## Cl⁺ fragment ion production via e⁻ + AsCl$_{2}$(SH) → AsCl(SH) + Cl⁺ + 2e⁻ in the gas phase
PBE0-D3(BJ)//ωB97X-D3(BJ) results
remark: not checked against measurements
thermochemical threshold energy at 0 K: 16.11 eV